regular Si-Si bond with added H near the interface of SiO2 on Si0.75Ge0.25(001) strained to Si, depth in Si0.75Ge0.25 = 1.6 Å, relative to interface 1 by DFT (r2SCAN) (remark: one site in one model; a metastable level in HSE06; its depth differs with its charge; the same calculation in HSE06 missed its lab check) → Et − Ev (+1/0), Si0.75Ge0.25 0.40 eV, Et − Ev (0/-1), Si0.75Ge0.25 0.30 eV